[r²SCAN+rVV10] Ge4TeSe3 (R3m): shear elastic modulus = 23 GPa, Young's modulus E = 58 GPa
[r²SCAN+rVV10] NaMg4Ti (Pmma): shear elastic modulus = 20 GPa, Young's modulus E = 51 GPa
[r2SCAN] Na2PtCuAl4Ge2 (I4/mmm): shear elastic modulus = 38 GPa, Young's modulus E = 95 GPa
[r²SCAN+rVV10] CsHfTa16Bi2 (P4mm): shear elastic modulus = 44 GPa, Young's modulus E = 118 GPa